Simulation summary

Within r²SCAN ΔSCF on r²SCAN+rVV10 geometries, an O atom (bonded to H and C; donating an H bond to O) of intact adsorbed HCOOH on chlorinated rutile TiO2(110), with 2.6 terminal Cl and 2.6 bridging Cl per nm² (surface coverage 0.87 nm⁻²) (remark: not checked against measurements) is found to have a change in oxygen 1s binding energy from that of oxygen bonded to hydrogen and carbon in HCOOH vapor of -0.92 eV, an initial-state contribution to the O 1s core-level shift relative to O bonded to H and C in gaseous HCOOH of 1.21 eV and a final-state effect on the O 1s CLS relative to gaseous HCOOH (O bonded to H and C) of -2.13 eV.

the reaction Ti(N(CH3)2)2Cl2* → Ti(N(CH3)2)Cl2* + N(CH3)2* on Si-terminated C54-TiSi2(111) precovered with 7.3 CH3 per nm² (lateral cell area: 1.36 nm²) was studied in harmonic transition-state theory on optB88-vdW//rev-vdW-DF2 (remark: the same calculation in rev-vdW-DF2 missed its lab check on clean surfaces' barriers; the surface itself rearranges; the layer rearranges into a lower form than its reference; an adsorbed state may be short-lived; the layer has a lower arrangement that the search missed; counts from the reactant's rearranged layer; the top may be too high, as its layer is in a higher form than the reactant's; may include a further rebuilding of the surface; a lower path, on which other bonds change too, may exist; may be too fast, as any rise to the separated fragments isn't counted), where its 200 °C forward rate constant, log10(k/s⁻¹) equals -25.2, its 300 °C forward rate constant, log10(k/s⁻¹) equals -19.2 and its 400 °C forward rate constant, log10(k/s⁻¹) equals -14.9.

Within r2SCAN, vacancy-mediated Co diffusion in MoSi₂ in I4/mmm (occupying the Mo lattice site, associated with a missing Mo atom) (remark: not checked against measurements; may not be converged with the cell's size) is found to have a binding energy of the solute–vacancy pair (positive values mean binding) of 0.17 eV.

Within PBEsol, Al₃Ti in I4/mmm (D0₂₂, ideal shear in the (001)[010] system, relaxed (other stresses zero)) is found to have a shear stress based on instantaneous area at a shear strain γ of 1.4% of 1.38 GPa, a shear stress based on instantaneous area at a shear strain γ of 3.5% of 3.43 GPa, a shear stress based on instantaneous area at a shear strain γ of 7% of 6.73 GPa, a shear stress based on instantaneous area at a shear strain γ of 10.5% of 9.73 GPa, a shear stress based on instantaneous area at a shear strain γ of 14% of 12.2 GPa and a shear stress based on instantaneous area at a shear strain γ of 17.5% of 14.2 GPa.

O₂ dissociation (O₂* → 2 O*) on Ru(0001) with 5.9 preadsorbed CO per nm² (lateral cell area: 1.02 nm²) was studied in RPBE//rev-vdW-DF2 (remark: an adsorbed state may be short-lived; no saddle, as the path falls straight to the products), where its barrier along the proposed path, relative to the adsorbed reactant equals 0.09 eV.

Al on Zr's site next to F on O's site in HfZrO4 in Pc (polar orthorhombic phase, Hf and Zr in alternate (001) planes, charge +1, spin 1/2, on the O site with 2 Hf and 1 Zr at a mean 2.11 Å, about C1 symmetry, nucleus: O with 2 Zr at 2.00 to 2.25 Å and 1 Hf at 2.13 Å, 2.78 Å from the atom with the most spin) was studied in DD-PBE0 on HSE06 geometries (remark: a lower, rearranged state exists), where its isotropic hyperfine interaction with the oxygen-17 nucleus equals -5.99 MHz, its anisotropic ¹⁷O hyperfine coupling constant b (A∥ = a + 2b) equals -5.82 MHz, its ¹⁷O quadrupole coupling constant equals 1.51 MHz and its Voronoi atomic spin population ρ equals 0.033 electrons.

Within DD-r²SCAN, a pair made of a vacancy on the Ga sublattice and Hf incorporated on the Ga sublattice in β-Ga₂O₃ in C2/m (4-fold O-coordinated Ga site (mean distance 1.84 Å) and 4-fold O-coordinated Ga site (mean distance 1.84 Å), total magnetic moment 1 μB for q = -1 and 0 μB for q = -2, metastable configuration for q = -1) (remark: it has rearranged away from the named sites; one charge is never the lowest (negative U)) is found to have a configuration coordinate displacement ΔQ for the -1/-2 transition of 2.71 amu^½ Å and a maximum displacement of any atom between the q = -1 and q = -2 geometries of 0.15 angstrom.

Within DD-PBE0 on HSE06 geometries, a pair made of H in an interstitial position and Zr incorporated on the Al sublattice in α-Al₂O₃ (charge -1, spin 1/2, about C1 symmetry, nucleus: Al with 6 O at 1.85 to 2.01 Å, 3.44 Å from the atom with the most spin) (remark: the isotropic part lacks core polarization) is found to have a ²⁷Al isotropic hyperfine coupling constant of 15.3 MHz and a b(²⁷Al) = (A∥ − A_iso)/2 of 0.90 MHz.

Within RPBE//rev-vdW-DF2, the reaction Al(EtCp)(CH3)2* → Al(EtCp)(CH3)* + CH3* on Al-terminated Ni2Al3(10-11) (remark: the saddle has no imaginary mode on a rigid slab; the saddle is mainly another motion than the bond's breaking; further bonds break past the saddle) is found to have a transition-state energy referenced to the vapour-phase reactant of -0.34 eV.

Within harmonic transition-state theory on RPBE//rev-vdW-DF2, Ir(100): cyclo[CH₂CH₂CH₂CH₂CH₂]* → cyclo[CH₂CH₂CH₂CH₂CH]* + H* (remark: the reactant is unbound in this method, so this means little) is found to have a 200 °C forward rate constant, log10(k/s⁻¹) of 8.0, a 300 °C forward rate constant, log10(k/s⁻¹) of 8.8 and a 400 °C forward rate constant, log10(k/s⁻¹) of 9.5.

Within rev-vdW-DF2, an ordered monolayer of the alkyne C6H10 (R-C≡CH → RCC* + ½ H2, R = butyl) on clean gold (111) surface (5.49 molecules/nm², 2 per cell) (remark: this kind of calculation missed its lab check; without the herringbone reconstruction) is found to have a SAM thickness (uncoated surface's top atom to molecules' top atom, H atoms excluded) of 7.3 angstrom.

the reaction Si₂Cl₆* → 2 SiCl₃* on Si-terminated CoSi₂(111) precovered with 3.6 CO per nm² (lateral cell area: 1.12 nm²) was studied in RPBE//rev-vdW-DF2 (remark: only an estimate, as no saddle converged; the clean surface's value is doubtful), where its transition-state destabilisation relative to the clean surface, both energies referenced to the gas (positive = less stable) equals 0.13 eV.